Within r²SCAN, Sr2PrSbO6 (No. 225) is found to have a mean atomic volume of 16 Å³ per atom.